Calculated properties

Q: What does r2SCAN meta-GGA give for an O atom (bonded to 1 In, 1 Ga and 2 Zn at 1.85 to 2.41 Å) in reduced-density amorphous InGaZnO4 (ρ = 5.53 g cm⁻³) (defect-free quenched configuration #2) (remark: such values missed their lab check; a learned potential made the glass)?
A: The oxygen-17 quadrupolar coupling C_Q is 3.90 MHz and the EFG asymmetry parameter η is 0.72.